Interstitial Re in diamond cubic Si (space group Fd-3m) (charge -1, spin 1, about Td symmetry, nucleus: Si with 4 Si at 2.31 to 2.39 Å and 1 Re at 2.46 Å, 2.46 Å from the atom with the most spin, mean of 4 alike) was studied in DD-PBE0 on HSE06 geometries (remark: sensitive to the k-mesh), where its integrated spin magnetization in the atom's Voronoi volume equals 0.147 electrons.